Within DFT (r2SCAN), Cr3Mn2ZnSi9 [I4mm] is found to have a theoretical bandgap of 0.00 eV.

Within hybrid DFT (HSE06), KCuS [Cmcm] is found to have a theoretical bandgap of 2.95 eV.

Within r²SCAN+rVV10, BaSb2 [P21/m] is found to have a theoretical bandgap of 0.00 eV.

Ag28O9 [P-42m] was studied in DFT (r2SCAN), where its theoretical bandgap equals 0.00 eV.

Within DD-r²SCANH with spin-orbit coupling, Li2Hg2GeTe5 [C2] is found to have a theoretical bandgap of 1.27 eV.

BaCeN2 [P63/mmc] was studied in DFT (r2SCAN), where its theoretical bandgap equals 0.95 eV.

Within hybrid DFT (HSE06), KCrMoS4 [Pm] is found to have a theoretical bandgap of 0.37 eV.

Within hybrid DFT (HSE06), NaCa4(BO3)3 [Pm] is found to have a theoretical bandgap of 5.86 eV.

Within hybrid DFT (HSE06), Li3AlF6 (lithium hexafluoroaluminate) [Fm-3m] is found to have a theoretical bandgap of 8.99 eV.

Sr2FeH6 [Fm-3m] was studied in r²SCAN+rVV10, where its theoretical bandgap equals 1.84 eV.

Within hybrid DFT (HSE06), Na2NbSbO6 [P21/c] is found to have a theoretical bandgap of 4.33 eV.

Ce(HPO3)2 [P-3m1] was studied in hybrid DFT (HSE06), where its theoretical bandgap equals 3.24 eV.